Simulation summary

Compound  Symmetry  Method  Mixing energy relative to Cu2GeSe3 and Cu2TiSe3 in the Imm2 structure [meV per atom]
Cu4TiGeSe6  Cm  r2SCAN meta-GGA  0.542